* TiSi2O6 (space group C2), -1.5% biaxial strain in the (001) plane: PET-MAD-S 1.6 (machine-learned potential) energy relative to the unstrained cell 1.119 meV/atom, mean in-plane stress, positive in tension -0.859 GPa